DFT results

V4AlC2Sb (P-6m2, no. 187) by r2SCAN → electrons per atom (filled shells, V 3d) 3.9, band centre from the Fermi level (filled shells, V 3d) -2.53 eV, electrons per atom (filled shells, Al 3p) 2.3, band centre from the Fermi level (filled shells, Al 3p) -3.14 eV, electrons per atom (filled shells, C 2p) 3.3, band centre from the Fermi level (filled shells, C 2p) -4.50 eV
BaAg2In5 (Immm, no. 71) by r2SCAN → electrons per atom (filled shells, In 5p) 2.2, band centre from the Fermi level (filled shells, In 5p) -3.06 eV
LaMgCo2Ge2 (P4mm) by r2SCAN → electrons per atom (filled shells, La 5d) 2.4, band centre from the Fermi level (filled shells, La 5d) -2.35 eV, electrons per atom (filled shells, La 4f) 0.2, band centre from the Fermi level (filled shells, La 4f) -1.61 eV, electrons per atom (filled shells, Co 3d) 8.0, band centre from the Fermi level (filled shells, Co 3d) -1.88 eV
Ca2IrZn6 (P-3m1) by r2SCAN → electrons per atom (filled shells, Ir 5d) 8.7, band centre from the Fermi level (filled shells, Ir 5d) -2.37 eV, electrons per atom (filled shells, Zn 3d) 10, band centre from the Fermi level (filled shells, Zn 3d) -7.52 eV
SrMgAgIn2 (Imm2, no. 44) by r2SCAN → electrons per atom (filled shells, Ag 4d) 9.8, band centre from the Fermi level (filled shells, Ag 4d) -5.12 eV, electrons per atom (filled shells, In 5s) 1.4, band centre from the Fermi level (filled shells, In 5s) -5.47 eV, electrons per atom (filled shells, In 5p) 2.8, band centre from the Fermi level (filled shells, In 5p) -2.13 eV
Cr2AsO6 (P42/mnm, no. 136) by r²SCAN+U → electrons per atom (filled shells, Cr 3d) 4.0, band centre from the Fermi level (filled shells, Cr 3d) -3.06 eV, electrons per atom (filled shells, As 4s) 0.7, band centre from the Fermi level (filled shells, As 4s) -10.65 eV, electrons per atom (filled shells, As 4p) 1.1, band centre from the Fermi level (filled shells, As 4p) -6.83 eV
ZnSn2As3 (Cc, no. 9) by r²SCAN+rVV10 → electrons per atom (filled shells, Zn 3d) 10, band centre from the Fermi level (filled shells, Zn 3d) -7.96 eV, electrons per atom (filled shells, Sn 5s) 1.4, band centre from the Fermi level (filled shells, Sn 5s) -8.41 eV, electrons per atom (filled shells, Sn 5p) 2.2, electrons per atom (filled shells, As 4s) 1.7
LaRuAl4 (Pmma, no. 51) by r2SCAN → electrons per atom (filled shells, Al 3p) 2.1, band centre from the Fermi level (filled shells, Al 3p) -3.13 eV
Cs2CoRhS4 (Fddd, no. 70) by r²SCAN+rVV10 → electrons per atom (filled shells, S 3p) 4.7, band centre from the valence band top (filled shells, S 3p) -3.39 eV
C14H17N5O (P-1) by r²SCAN+rVV10 → electrons per atom (filled shells, C 2p) 2.9, band centre from the valence band top (filled shells, C 2p) -4.48 eV, electrons per atom (filled shells, H 1s) 0.7, band centre from the valence band top (filled shells, H 1s) -4.68 eV, electrons per atom (filled shells, O 2p) 3.8, band centre from the valence band top (filled shells, O 2p) -5.82 eV
NdRu4Sb12 (Im-3) by r2SCAN → electrons per atom (filled shells, Nd 5d) 2.1, band centre from the Fermi level (filled shells, Nd 5d) -2.60 eV, electrons per atom (filled shells, Ru 4d) 7.6, band centre from the Fermi level (filled shells, Ru 4d) -1.90 eV, electrons per atom (filled shells, Sb 5s) 1.6, band centre from the Fermi level (filled shells, Sb 5s) -9.08 eV
LiRaYO3 (Cmcm, no. 63) by r2SCAN → electrons per atom (filled shells, Y 4d) 1.3, band centre from the valence band top (filled shells, Y 4d) -1.78 eV, electrons per atom (filled shells, O 2p) 5.2, band centre from the valence band top (filled shells, O 2p) -1.21 eV